First-principles data

Q: What does DFT (r2SCAN) give for La3RhIn5 [P-62m]?
A: The bulk modulus is 64 GPa.

Q: What does DFT (r2SCAN) give for Cr2Pd3Pt3 [Pmmm]?
A: The bulk modulus is 198 GPa.

Task: estimate the DFT (r2SCAN) result for ZrMnRuRh [F-43m].
Answer: bulk modulus 183 GPa

Task: estimate the r2SCAN+rVV10 result for C9H10O4 [P-1].
Answer: bulk modulus 16 GPa